{"formula": "a Si dangling bond (backed by two O and one Si) near the interface of SiO2 on Si(001) (model 2)", "case": "0.9 Å into the amorphous SiO2 from interface 1, total charge 0, reaction: Si-H + HF → Si-F + H2", "xc": "r2SCAN+rVV10 + transition-state theory with a kT/h prefactor", "remark": "one path at one site in one model; the reactants have a lower arrangement; not checked against measurements", "log10 of the forward rate constant (s⁻¹) from the ZPE-corrected barrier at 125 °C": 0.0, "log10 of the forward rate constant (s⁻¹) from the ZPE-corrected barrier at 400 °C": 5.5}
{"formula": "fourth transition state in the aqueous cleavage of the Si-N bond of Si(NH2)2(OH)-NHSiH3 (a cluster model of silicon nitride) by HCl", "case": "3 further explicit waters, etchant at 1 mol/L, its parts already together, associative path; at this point: Si-N breaks and Si-Cl breaks", "xc": "B3LYP-D4/C-PCM", "length of the Si–N bond to the leaving group [Å]": 2.560, "imag. freq. (abs. value) [cm^-1]": 111}